Computed values

According to r²SCAN, the (10-11) surface of Mg4NiRh3 (space group R-3m) (no spin) has a surface energy γ of 1.81 J/m².
At the r²SCAN level, the (010) surface of M'-YTaO4 (space group P2/c) shows a surface energy γ of 0.81 J/m².
According to r²SCAN, the (0001) surface of La3YO6 (space group R-3) has a surface energy γ of 1.04 J/m².
According to r2SCAN+rVV10, CsZnPO$_{4}$(210) (space group #33) (remark: perhaps lowered by a distortion) has a surface energy γ of 0.63 J/m².
At the r²SCAN level, Ti$_{3}$V$_{2}$Si$_{3}$(11-22) (space group #193) shows a surface energy γ of 2.38 J/m².
According to r²SCAN, the (10-10) surface of LuAlO3 (space group P63cm) has a surface energy γ of 1.24 J/m².
According to r²SCAN, La$_{12}$Ni$_{6}$Ga(100) (space group #204) (treated as non-magnetic) has a surface energy γ of 0.85 J/m².
At the r2SCAN+rVV10 level, KSbP$_{2}$Se$_{6}$(011) (space group #4) shows a surface energy γ of 0.28 J/m².
According to r²SCAN, Ag$_{16}$MnGe$_{7}$O$_{24}$(111) (space group #1) has a surface energy γ of 0.69 J/m².
At the r²SCAN level, ZrTaCo$_{4}$(110) (space group #216) shows a surface energy γ of 2.57 J/m².
According to r²SCAN, CaPb$_{16}$Zn$_{3}$Ti$_{4}$Nb$_{8}$O$_{48}$(010) (space group #8) has a surface energy γ of 0.75 J/m².
According to r2SCAN+D4, AsTeSe$_{4}$(11-1) (space group #12) has a surface energy γ of 0.23 J/m².
At the r²SCAN level, the (0001) surface of LaAl2 (space group P6/mmm) shows a surface energy γ of 1.21 J/m².
According to r²SCAN, Cu$_{7}$Si(331) (space group #225) has a surface energy γ of 1.68 J/m².
According to r²SCAN, BaAgScTe$_{3}$(011) (space group #63) has a surface energy γ of 0.36 J/m².
According to r²SCAN, Ta$_{2}$V$_{3}$Si$_{3}$(310) (space group #108) has a surface energy γ of 2.65 J/m².
At the r²SCAN level, CdBeSe$_{2}$(100) (space group #33) shows a surface energy γ of 0.38 J/m².
At the r²SCAN level, double perovskite Cs$_{2}$LiLuCl$_{6}$(110) shows a surface energy γ of 0.22 J/m².
According to r2SCAN+rVV10, C$_{6}$Te$_{2}$F$_{12}$(111) (space group #14) has a surface energy γ of 0.13 J/m².
At the r²SCAN level, the (001) surface of NdZrSb (space group I4/mmm) shows a surface energy γ of 0.75 J/m².
According to r²SCAN, the (103) surface of ZnBeO2 (space group I-42d) has a surface energy γ of 1.60 J/m².
At the r²SCAN level, FeCo$_{2}$(110) (space group #139) shows a surface energy γ of 2.62 J/m².
According to r²SCAN, BaPd$_{2}$SnSb(10-1) (space group #11) (remark: perhaps lowered by a distortion) has a surface energy γ of 0.82 J/m².
According to r2SCAN+rVV10, Hf$_{2}$NbGe$_{2}$(201) (space group #127) has a surface energy γ of 2.29 J/m².